Calculated properties

According to DFT (PBE), the (11-20) face of Ni2AuIn2 (#156) (4.3 Å thick) has a density of states within about 0.2 eV of the Fermi energy of 0.658 states/eV per atom.
At the PBE+D3(BJ) level, an ultrathin sheet of WReSe4 (#2) (1L nanosheet) shows a cleaving energy of 0.51 J m⁻².
According to PET-OMAD-S (machine-learned potential), the (100) surface of HfVSi (P4/nmm) (9.1 Å film) has a specific surface energy of 2.62 J m⁻².
At the HSE06@PBE level, the (100) face of α-PbO2-type SnO2 (#60) (9.6 Å thick) shows an E_vac − E_CBM of 6.79 eV. When SnO2 (phase not stated) is measured, the electron affinity is 4.3 eV (conduction band minimum relative to vacuum).
At the DFT-LDA level, the (11-20) surface of Y2ScInN4 (R-3m) (6.7 Å film) shows a specific surface energy of 2.22 J m⁻².
At the DFT (PBE) level, the (11-20) face of NiPt (#187) (6.8 Å thick) shows a specific surface energy of 1.83 J m⁻².
According to DFT-LDA, neutral antisite Sc on the Se sublattice (Sc_Se) (next to 2 Sc and 2 Zr) in Sc2ZrAs2Se2 (#47) (simulation box of 28 atoms) has a mean outward displacement of first-shell atoms from the defect site of 0.101 angstrom and a displacement d_max of the most displaced host atom of 0.160 angstrom.
At the DFT (PBE) level, In5GaP2As4 (#6) shows a ΔHf of -0.24 eV per atom.
At the DFT (PBE) level, the (100) face of K4OI2 (#139) (10.7 Å thick) shows a specific surface energy of 0.17 J m⁻².
According to DFT (PBE), Mg substituting for Si (site 2 of 7) in Ge3Si7 (Cm) (1 in 21) has a unit-cell parameter a of 6.838 angstrom, a b-axis length of 3.950 angstrom, a cell parameter along the c axis of 16.30 angstrom, a ⟨d⟩ from the doped site to its 4 NNs of 2.563 angstrom and a ΔV_atom/V_atom of 1.691 %.
At the PET-MAD-S 1.6 (machine-learned potential) level, Hg2ZnTeS2 (Imm2) shows a B0 of 52 GPa.
At the DFT (PBEsol) level, a Hf substitutional on Ti (Hf_Ti) in B27 TiSi (x_Hf = 25%) shows a density of states within about 0.4 eV of the Fermi energy of 0.381 states/eV per atom.